DFT results

cubic AlLiCs2H6 (space group Fm-3m)
functional: LAK
hole conductivity effective mass (directional harmonic mean): 0.942 m_0
median optical excitation energy: 7.589 eV

PbCd3Te4 (space group R3m)
functional: DFT (PBEsol)
hole conductivity effective mass (directional harmonic mean): 0.542 m_0

triclinic CH7F5N6O2S (space group P-1), at 1 GPa
functional: mBEEF
remark: doubtful
hole conductivity effective mass (directional harmonic mean): 8.194 m_0

tetragonal ordered AlAs0.8Sb0.2 (space group I-4)
functional: r2SCAN meta-GGA
hole conductivity effective mass (directional harmonic mean): 0.257 m_0

rhombohedral TaLaBa2O6 (space group R-3), -0.75% uniaxial strain along [1-100]
functional: HSE06 hybrid DFT
remark: doubtful
hole conductivity effective mass (directional harmonic mean): 1.627 m_0

trigonal AlNaS2 (space group P-3m1)
functional: DFT (PBEsol)
remark: doubtful
hole conductivity effective mass (directional harmonic mean): 0.760 m_0

orthorhombic InS (space group Pnnm), +3% uniaxial strain along [100], other dimensions held
functional: r2SCAN meta-GGA
hole conductivity effective mass (directional harmonic mean): 0.662 m_0
strain energy: 1.116 meV per atom
uniaxial stress (tension positive): 0.529 GPa

tetragonal CdSr4S5 (space group I4/m)
functional: DFT (PBEsol)
remark: doubtful
hole conductivity effective mass (directional harmonic mean): 0.561 m_0

Y3TaS7 (space group Cmcm)
functional: r2SCAN meta-GGA
hole conductivity effective mass (directional harmonic mean): 0.817 m_0

monoclinic InTlSc2Se4 (space group P2/m)
functional: r2SCAN meta-GGA
hole conductivity effective mass (directional harmonic mean): 0.226 m_0

rhombohedral CaRb2Se2O8 (space group R-3m), -2.25% biaxial strain in the (0001) plane, other dimensions held
functional: GLLB-SC
hole conductivity effective mass (directional harmonic mean): 5.243 m_0

rhombohedral LuMg2SbO6 (space group R3), on the lattice of Mg2ScSbO6
functional: WC
hole conductivity effective mass (directional harmonic mean): 2.781 m_0